First-principles data

We ran PW6B95-D3(BJ)//ωB97X-D3(BJ) on gas-phase ligand exchange between PtH(CH3)(CO)2 and BH3 to form PtH2(CO)2 and BH2CH3 (remark: not checked against measurements) and found that its ΔH‡ (298 K, singlet path, vs. separated reactants) is -3.6 kJ/mol.
We ran CCSD(T)//ωB97X-D3(BJ) on the protolytic elimination of HF from Ru(OH)2F3 + H2O to form Ru(OH)3F2 in the gas phase (remark: the same calculation in ωB97M-V missed its lab check on activation energies; its basis overbinds saddles with such heavy atoms, so the barrier is probably too low) and found that its activation enthalpy at 298 K relative to the separated reactants on the doublet surface is -2.0 kJ/mol.